Calculated properties

r2SCAN with HSE06 band edges run on Ag2SeO3 (silver selenite) [No. 14], Cl on the O site, 4e site (0.27, 0.53, 0.31) finished: ZPL energy for hole capture by the 0 charge state = 1.69 eV, Franck–Condon shift for hole capture at charge 0 = 0.82 eV, mean energy of the phonons coupled to hole capture by a centre of charge 0 = 23 meV, classical hole capture barrier (q = 0) = 0.23 eV, photoluminescence peak energy for radiative recombination of a valence-band hole with the defect in charge state 0 = 0.87 eV, emission bandwidth at room temperature for hole capture by a center of charge 0 = 0.50 eV
DFT-HSE06 run on CaNi(CO3)2 [R-3], (01-12) surface, ending in C over O, from the bulk band edges finished: conduction band minimum below the vacuum level = 3.0 eV
r2SCAN with HSE06 band edges run on LiNbO3-type magnesium titanate [No. 161], Ti vacancy (remark: further charges may be stable) finished: ZPL energy for hole capture by the -1 charge state = 2.58 eV, Franck–Condon shift for hole capture at charge -1 = 1.88 eV, mean energy of the phonons coupled to hole capture by a centre of charge -1 = 37 meV, Huang–Rhys factor (lower bound) for hole capture in the -1 charge state = 50.5, classical hole capture barrier (q = -1) = 0.07 eV
DFT-HSE06 run on CaMg3SiN4 [No. 88], Mg vacancy, 16f site at (0.02, 0.09, 0.06) (remark: further charges may be stable) finished: (-/2-) level relative to the valence band maximum = 1.25 eV, (-/2-) level's depth below the conduction band minimum = 2.45 eV
r2SCAN with HSE06 band edges run on Bi3InO6 [No. 148], Fe on the In site, 3a site at (0, 0, 0) (remark: further charges may be stable) finished: N_unpaired (q = +2) = 3, N_unpaired (q = +1) = 4, N_unpaired (q = 0) = 5, N_unpaired (q = -1) = 4
DD-RSH-CAM run on GeSi3 [No. 115], N on the Ge site finished: (+/0) level relative to the valence band maximum = 0.26 eV, (+/0) level's depth below the conduction band minimum = 0.63 eV, (0/-) level relative to the valence band maximum = 0.78 eV, (0/-) level's depth below the conduction band minimum = 0.11 eV
DFT-r2SCAN run on (100)-oriented Sr2MgGa7 surface [No. 115], outermost layer SrMgGa3, subsurface SrGa4 and, on the other side, outermost layer SrGa4, subsurface SrMgGa3 finished: mean surface excess energy per unit area = 0.83 J/m2, directionally averaged mean tensile surface stress f = 1.4 N/m
DFT-r2SCAN run on Hf2MnCo [P4/mmm], (001) surface, ending in Co over Hf finished: workfunction = 4.4 eV
DFT-HSE06 run on (130)-oriented Sr3P4 surface [No. 43], outermost layer P, subsurface 3 P, from the bulk band edges finished: conduction band minimum below the vacuum level = 2.6 eV
DFT-r2SCAN run on (0001)-oriented hexagonal zinc metatitanate surface, outermost layer Zn, subsurface 3 O, from the bulk band edges finished: conduction band minimum below the vacuum level = 3.1 eV
r2SCAN with HSE06 band edges run on beta-silicon nitride, Pt at an interstitial site, in the growth environment that most promotes this defect (remark: further charges may be stable) finished: formation energy at the VBM for charge state +3 = 2.12 eV, formation energy at the VBM for charge state +2 = 2.02 eV, formation energy at the VBM for charge state +1 = 2.99 eV, formation energy at the VBM for charge state 0 = 4.88 eV, formation energy at the VBM for charge state -1 = 8.93 eV, formation energy at the VBM for charge state -2 = 12.89 eV
r2SCAN+rVV10 with HSE06 band edges run on Ge2SeS [No. 26], Ge vacancy, Wyckoff site 2b, x = 0.5, y = 0.36, z = 0.25, growth conditions minimizing the defect formation energy finished: formation energy ΔE_f with the Fermi level at the center of the bandgap = 0.32 eV